With DFT (r2SCAN), we obtain for CoTc₂O₈ [C2/c, #15] a site magnetic moment (max.) of 2.55 μB, a volume magnetization μ0M of 0.00 T and an E(lowest non-FM order) − E(FM) of -2 meV per magnetic atom.
With DFT (r2SCAN), we obtain for LiPdH [P4/mmm] a crystallographic density Dx of 6.35 g/cm³, a decomposition energy ΔEd (compound minus competing phases) of -6 meV atom⁻¹, a cohesive energy per atom of 3.09 eV/atom and a D(EF) of 0.17 per eV per atom.
With hybrid DFT (HSE06), we obtain for CaGeO₃ [R3̄, #148] a net magnetic moment μ of 0.00 μB per atom.
With DFT (r2SCAN), we obtain for Hf₂Os₂Ir₄B [I4/mmm, #139] a crystallographic density Dx of 19.36 g/cm³, a decomposition energy ΔEd (compound minus competing phases) of 17 meV atom⁻¹, a cohesive energy per atom of 7.81 eV/atom and a D(EF) of 0.33 per eV per atom.